{"compound": "Mg2Au4Zn3", "space_group": "C2/m", "method": "r2SCAN meta-GGA", "5d-projected electron count per Au site in the occupied bands": 9.8, "barycentre of the filled part of the Au 5d band referenced to the Fermi energy [eV]": -5.19, "3d-projected electron count per Zn site in the occupied bands": 10, "barycentre of the filled part of the Zn 3d band referenced to the Fermi energy [eV]": -7.86}
{"compound": "YTaC2", "space_group": "Pnma", "method": "r2SCAN meta-GGA", "4d-projected electron count per Y site in the occupied bands": 1.9, "5d-projected electron count per Ta site in the occupied bands": 3.6, "2p-projected electron count per C site in the occupied bands": 3.3, "barycentre of the filled part of the C 2p band referenced to the Fermi energy [eV]": -3.01}